Simulation summary

r2SCAN+D3(BJ) gives C7H9NO2S [P1, no. 1] ((100) plane strained biaxially by +1.5%) a maximum distance from C to its first-shell neighbors of 1.498 Å and a strain along the (100) plane normal of -1.418 %.

r2SCAN+D3(BJ) gives C7H10O5 [P1, no. 1] (at 2 GPa) a maximum distance from C to its first-shell neighbors of 1.496 Å and a volumetric change of -10.96 %.

r2SCAN+D3(BJ) predicts that C10H12O8 [P-1, no. 2] (at 6 GPa) has a maximum distance from C to its first-shell neighbors of 1.480 Å and a volumetric change of -19.09 %.

HSE06+D3 gives carbon dioxide [Pbcn, no. 60] (at 1.5 GPa) a maximum distance from C to its first-shell neighbors of 1.161 Å.

DFT-PBEsol gives Y2FeC2 [C2/m] (-3% biaxial strain in the (001) plane) a maximum distance from C to its first-shell neighbors of 1.888 Å and a strain along the (001) plane normal of 2.048 %.

DFT-r2SCAN gives Ti8C2N3 [C2/m, no. 12] (at 12 GPa) a maximum distance from C to its first-shell neighbors of 2.098 Å and a volumetric change of -5.409 %.

DFT-r2SCAN predicts that Zr5NbC5 [C2/m, no. 12] (uniaxial strain ∥ [001]: +0.75%) has a maximum distance from C to its first-shell neighbors of 2.376 Å and an average transverse strain of -0.157 %.

DFT-r2SCAN predicts that carbon [C2/m, no. 12] (uniaxial strain ∥ [100]: +1%) has a maximum distance from C to its first-shell neighbors of 1.597 Å and an average transverse strain of -0.055 %.

HSE06+D3 gives C6H6N2O4S [Cc, no. 9] (at 3 GPa) a maximum distance from C to its first-shell neighbors of 1.443 Å and a volumetric change of -11.71 %.

r2SCAN+D3(BJ) predicts that C18H14O2Se2 [P-1, no. 2] has a maximum distance from C to its first-shell neighbors of 1.418 Å.

DFT-r2SCAN gives ordered Ti0.75Hf0.25C [Cmmm, no. 65] ((001) plane strained biaxially by -3%) a maximum distance from C to its first-shell neighbors of 2.231 Å and a strain along the (001) plane normal of 1.633 %.

DFT-PBEsol gives VFe2C [Pna21] a maximum distance from C to its first-shell neighbors of 2.387 Å.

r2SCAN+D3(BJ) gives C4H8N10O8 [P-1] (-1.6% biaxial strain in the (010) plane) a maximum distance from C to its first-shell neighbors of 1.444 Å and a strain along the (010) plane normal of 1.406 %.

DFT-r2SCAN predicts that CSi4 [Imm2, no. 44] ((001) plane strained biaxially by +1.5%) has a maximum distance from C to its first-shell neighbors of 2.046 Å and a strain along the (001) plane normal of -1.064 %.

r2SCAN+D3(BJ) predicts that C5FeO5 [C2/c, no. 15] (at 4.5 GPa) has a maximum distance from C to its first-shell neighbors of 1.143 Å and a volumetric change of -18.13 %.

r2SCAN+D3(BJ) predicts that C16F8I2 [P21/c, no. 14] (at 2 GPa) has a maximum distance from C to its first-shell neighbors of 1.411 Å and a volumetric change of -10.91 %.

DFT-PBEsol predicts that Si2CO6 [C2, no. 5] ((001) plane strained biaxially by +1.5%) has a maximum distance from C to its first-shell neighbors of 1.391 Å and a strain along the (001) plane normal of -0.844 %.

DFT-r2SCAN predicts that TaW3C2N2 [Cm, no. 8] (uniaxial strain ∥ [001]: -1.6%) has a maximum distance from C to its first-shell neighbors of 2.216 Å and an average transverse strain of 0.389 %.

r2SCAN+D3(BJ) predicts that C18H12Br4 [P-1, no. 2] has a maximum distance from C to its first-shell neighbors of 1.442 Å.

HSE06+D3 gives C2H2N2O [Pnma] (at 3 GPa) a maximum distance from C to its first-shell neighbors of 1.469 Å and a volumetric change of -15.19 %.

DFT-r2SCAN predicts that LaYFe2CSi2 [Cm] (+2.4% uniaxial strain along [010]) has a maximum distance from C to its first-shell neighbors of 1.782 Å and an average transverse strain of -0.871 %.

HSE06+D3 gives C5H6N2O5 [P-1, no. 2] (at 2 GPa) a maximum distance from C to its first-shell neighbors of 1.492 Å and a volumetric change of -9.278 %.

HSE06+D3 gives C22F14 [C2/m] (at 4 GPa) a maximum distance from C to its first-shell neighbors of 1.399 Å.

r2SCAN+D3(BJ) predicts that C5H5NTe3 [P-1, no. 2] ((001) plane strained biaxially by -1.2%) has a maximum distance from C to its first-shell neighbors of 1.485 Å and a strain along the (001) plane normal of 0.711 %.